Formula	Symmetry	observed	Method	Cohesive energy per atom [eV per atom]
cubic Li₆AsO₅I	F4̄3m, no. 216	-	AFQMC	4.164
tetragonal CdZnSi₂P₄	I4̄, no. 82	-	AFQMC	3.573
KLi5F6	C2/m	-	AFQMC	4.228
rhombohedral MgCdO₂	R3m, no. 160	-	AFQMC	4.051
monoclinic BSCl	P2₁/m, no. 11	-	AFQMC	4.206
monoclinic B₅P₂AsBi₂	C2, no. 5	-	AFQMC	4.373
trigonal CsGaPH	P3m1, no. 156	-	AFQMC	2.858
hexagonal CdTe	-	CdTe (F-43m): cohesive energy = 2.06 eV per atom (heats of formation)	AFQMC	2.278
monoclinic InAlBAs₃	Cm, no. 8	-	AFQMC	3.723
trigonal MgSb₂O₆	P3̄1m, no. 162	-	AFQMC	4.497
tetragonal SrMgO₂	P4/mmm, no. 123	-	AFQMC	4.823
NaCl-type BaO	-	cohesive energy = 984 kJ/mol, or 5.1 eV per atom (heats of formation)	AFQMC	5.107